First-principles data

Q: What does r²SCAN give for SmTaN2 (space group Pnma, orthorhombic)?
A: The density is 11.41 g/cm³, the energy above competing phases is -8 meV/atom and the states at Fermi level is 0.20 per eV per atom.

Q: What does r²SCAN give for thorium diantimonide (space group P4/nmm, tetragonal)?
A: The phonon-limited resistivity at 300 K is 22.7 μΩ cm.

Experiment gives GeTe (amorphous) an optical gap of 0.7 eV (298 K, Tauc extrapolation, optical absorption).
Q: What does HSE06 give for beta-germanium telluride?
A: The calculated band gap is 0.54 eV.

Q: What does r²SCAN give for Y2Hf3N4 (space group P-3m1, trigonal)?
A: The formation energy is -1.76 eV/atom.

Q: What does HSE06 give for Li5Cu2Fe5O12 (space group Imm2) (remark: with a line 100% as strong at 421 cm⁻¹)?
A: The frequency of the strongest infrared line in HSE06 is 188 cm⁻¹.

Q: What does r²SCAN give for zinc metasilicate ilmenite?
A: The calculated least direct gap is 4.93 eV.

Task: estimate the r²SCAN+rVV10 result for Y4NCl5 (100) (space group C2/m, monoclinic).
Answer: surface energy 0.30 J/m2

Task: estimate the HSE06 result for CsAcNb2O7 (space group P4/mmm, tetragonal).
Answer: net magnetic moment 0.00 μB/atom